Computed values

Nb2O5 (010) surface (Pmmn, #59), film thickness 12.9 Å
functional: DFT (PBEsol)
ionization potential: 5.85 eV
experimental value: Nb2O5 (phase not stated): ionisation energy 7.79 eV

NbS2 (001) surface (I41/amd, #141), film thickness 11.9 Å
functional: DFT (PBEsol)
remark: doubtful
density of states within about 0.2 eV of the Fermi level: 0.389 states/eV per atom

Al12P9Sb2As (Cm, #8)
functional: SevenNet-0 (machine-learned potential)
longitudinal speed of sound in a polycrystal: 6.461 km/s
transverse speed of sound in a polycrystal: 3.307 km/s
elastic Debye temperature: 392.6 K

Ge2N2O (010) surface (Cmc21, #36), film thickness 11.6 Å
functional: PBE0@PBE
electron affinity: 4.08 eV

Rb2O (10-11) surface (R-3m, #166), film thickness 14.6 Å
functional: DFT (PBE)
mean distance to the nearest neighbour: 2.732 Å
distance between the film's outermost nuclei: 13.22 Å
shortest distance between two atoms: 2.668 Å

VSnSe4 (P2/m, #10), two-dimensional structure, 1 monolayer
functional: PBE+D3(BJ)
mean distance to the nearest neighbour: 2.551 Å
height between the outermost atoms: 3.165 Å
lattice constant a: 3.503 Å
lattice constant b: 6.570 Å

wurtzite CdS (11-20) surface (P63mc, #186), film thickness 6.2 Å
functional: DFT (PBE)
ionization potential: 6.11 eV
experimental value: CdS (P63mc): ionisation energy 7.21 eV

CaCdCl4 (C2/m)
functional: PBE+D3
mean electron mass: 0.48 electron masses

Si3C (11-20) surface (P3m1, #156), film thickness 5.1 Å
functional: r2SCAN+D4
density of states within about 0.2 eV of the Fermi level: 0.424 states/eV per atom

Mg3SeTe2 (C2/m, #12)
functional: LAK
remark: doubtful: it includes the strain energy of another functional's geometry
energy of formation: -0.92 eV per atom

Co2PBr (P-6m2), Fe substituting for Co, 25% Fe
functional: DFT (PBE)
lattice constant a: 3.282 Å
lattice constant c: 6.351 Å

MgCd2PAs (P3m1), (11-20) surface, 8.4 Å film
functional: DFT (LDA)
remark: doubtful: the gap is so narrow that the bands may be crossed or inverted
calculated band gap: 0.05 eV

MgZnTe2 (P3m1), (11-20) surface, 6.7 Å film
functional: r2SCAN+rVV10
ionization potential: 5.89 eV

AuSn2Sb2 (C2/c)
functional: DFT (PBEsol)
energy of formation: -0.06 eV per atom

CdI2-type MgCl2, two-dimensional structure, 2L
functional: rVV10
ionization potential: 8.27 eV

ordered GeTe0.5Se0.5 (Pm, #6)
functional: DFT (PBE)
energy of mixing from GeTe and GeSe in the R3m structure: 15.50 meV/atom

Ag2GaAlO4 (P-3m1, #164), Sc at the Al position, 1-in-4 replacement
functional: DFT (PBEsol)
remark: doubtful: it includes the strain energy of another functional's geometry
substitution energy: -1.00 eV

Au3In, slab model of the (100) surface, ~7 Å thick, outermost Au replaced by Co
functional: DFT (PBEsol)
density of states within about 0.2 eV of the Fermi level: 1.576 states/eV per atom
spin polarisation near the Fermi level: -71.78 %
largest spin moment on one atom: 1.774 μB

ZrSnSe4 (P2/m, #10), two-dimensional structure, 2L
functional: PBE+D3(BJ)
work function: 5.82 eV

HfN (P63/mmc, #194), neutral interstitial N, supercell size: 36 atoms
functional: SCAN
density of states within about 0.4 eV of the Fermi level: 0.210 states/eV per atom

In2GaP3 (P1, #1)
functional: DFT (PBEsol)
volume: 23.5 Å³ per atom

hexagonal delafossite ScCuO2 (11-20) surface, film thickness 8.0 Å
functional: DFT (PBEsol)
mean distance to the nearest neighbour: 1.868 Å
distance between the film's outermost nuclei: 6.273 Å
shortest distance between two atoms: 1.801 Å

2H-MoS2 (P63/mmc, #194), Fe at the Mo position, 1-in-8 doping, with +1% equibiaxial strain parallel to (0001)
functional: PBE+D3(BJ)
net spin moment of the cell: 2.006 μB
largest spin moment on one atom: 1.788 μB

MgCd2ZnO4 (P3m1, #156), Sb at the Mg position, 1-in-4 replacement
functional: PET-OMat-S (machine-learned potential)
substitution energy: 3.66 eV